First-principles data

wurtzite Al0.75Sc0.25N with 25% Ga on the cation sublattice, stress-free, one Al24Sc12Ga12N48 SQS, homogeneous ferroelectric reversal along the path through the layered-hexagonal nonpolar reference by PBEsol (remark: the same calculation in r2SCAN+rVV10 missed its lab check; real films switch at far lower fields) → intrinsic switching field from the maximum slope of the energy path, forward 18.6 MV/cm, intrinsic coercive field from the maximum slope of the switching path, backward 18.5 MV/cm
the reaction MoOBr3* → MoOBr2* + Br* on Mo(111) by optB88-vdW//rev-vdW-DF2 (remark: this method puts whole depositions too far uphill) → reaction energy at infinite separation of the adsorbed species -1.73 eV
N in place of O at the 180° domain wall on (100) in polar orthorhombic (Pca21) Hf0.5Zr0.5O2, with the tetragonal pattern reversed and the polar layers in register, cations ordered in planes that alternate along c, charge -1, defect at (0.25, 0.75, 0.25) of the non-polar parent's cell, 3-fold O site, one defect per 51 Å² of wall by LDA on r2SCAN+rVV10 geometries (remark: not checked against measurements; uncorrected for its images' field, which can attract the wall) → magnitude of ΔE between the domains on either side of the wall 0.003 eV
H⁺ elimination from FeH(CO)4⁺ in vacuum to yield Fe(CO)4 by ωB97M-V//ωB97X-D3(BJ) (remark: not checked against measurements; far from the other functionals; a ground state's spin is unsure) → ΔE_diss(0 K) 8.34 eV
amorphous Ga-Zn-O with Ga:Zn = 1:1, Ga atom (bonded to 5 O at 1.86 to 1.97 Å), defect-free, melt-quenched sample 1 by r2SCAN with semicore states (remark: such values missed their lab check; a learned potential made the glass) → nuclear quadrupole coupling constant C_Q of ⁷¹Ga 14.7 MHz
4H-silicon carbide in P63mc, Al_{Si} defect, 4H polytype, charge 0, spin 1/2, on the hexagonal site of Si, about C1 symmetry, nucleus: C with 4 Si at 1.88 to 1.90 Å, 3.01 Å from the atom with the most spin by DD-PBE0 on HSE06 geometries (remark: the cell is far too small for this state; sensitive to the k-mesh; rough, as it's sensitive to the k-mesh) → isotropic HFCC for ¹³C 3.37 MHz, axial component b of the carbon-13 hyperfine tensor (A∥ = a + 2b) 5.55 MHz
amorphous Si3N4 with 4.3 NH2 and 4.3 NH per nm², reaction C6H5S* + H2O → PhSH + OH* at a full inhibitor layer of benzenethiol (bound by PhSH + NH2* → C6H5S* + NH3; 3.4 per nm²), 1.16 nm² cell by optB88-vdW//r2SCAN+rVV10 (remark: r2SCAN+rVV10 missed its lab check on layers' densities and losses; its edge-sharing tetrahedra may be unusually reactive; one patch of a glass that a learned potential made; the slab has a lower form) → ΔE‡ (from the adsorbed state) 1.13 eV, saddle-point energy relative to the isolated reactants 0.81 eV, E(adsorbed products) − E(separated reactants) -0.74 eV, overall energy change of reaction from isolated reactants to isolated products 0.09 eV, desorption energy of the gaseous by-product 0.83 eV
Al(C2H5)3F(ads) → Al(C2H5)3(ads) + F(ads) on Al-terminated Al3Ti(110) by harmonic transition-state theory on r2SCAN+rVV10//rev-vdW-DF2 (remark: the same calculation in rev-vdW-DF2 missed its lab check on barriers; only an estimate, as no saddle converged; a reactant or product has no intact minimum) → log10(k_1/s⁻¹), forward step, T = 200 °C 3.8, log10(k_1/s⁻¹), forward step, T = 300 °C 5.5, log10(k_1/s⁻¹), forward step, T = 400 °C 6.7